First-principles data

compound; system; method; remark; result
O-precovered Ru(0001) (0.25 ML, hcp sites, 2×2); Al atom (bonded to 2 C and Cl, and to O of the surface) of intact adsorbed AlMe2Cl, adsorption density 0.99 nm⁻²; r²SCAN+rVV10; -; "bond length Al-C 1.95 Å; bond length Al-Cl 2.34 Å; bond length Al-O (to the surface) 1.84 Å; height above the adsorbate-free surface's top heavy atom 1.8 Å"
bare, unpassivated (0001) surface of the α polymorph of Al2O3; "Al atom (in CH3Al; bonded to C, and to 3 O of the surface) of reacted AlMe3 (split into CH3Al (on O) and 2 × CH3 (on Al)), adsorption density 0.73 nm⁻²"; r²SCAN+rVV10; other products may be lower; "bond length Al-C 1.92 Å; shortest bond length Al-O (to the surface) 1.81 Å; longest bond length Al-O (to the surface) 1.85 Å; height above the adsorbate-free surface's top heavy atom 1.0 Å"
clean Si-Co-Si trilayer-terminated CoSi2(111); "Al atom (in C2H5Al; bonded to C, and to 3 Si and 3 Co of the surface) of reacted AlEt3 (split into C2H5Al (on Co and Si) and 2 × C2H5 (on Si)), adsorption density 0.91 nm⁻²"; r²SCAN+rVV10; other products may be lower; "bond length Al-C 1.97 Å; shortest bond length Al-Si (to the surface) 2.54 Å; longest bond length Al-Si (to the surface) 2.55 Å; shortest bond length Al-Co (to the surface) 2.72 Å; longest bond length Al-Co (to the surface) 2.73 Å; height above the adsorbate-free surface's top heavy atom 1.2 Å"